| compound | symmetry | system | method | volume [Å³/atom] |
|---|---|---|---|---|
| Cs2Pb2I3Br3 | Pmm2 | - | PBEsol | 44.8 |
| orthorhombic Fe1 Rh1 Sc1 | Imma | +1.5% biaxial strain in the (001) plane | PET-OMat-S (machine-learned potential) | 15.7 |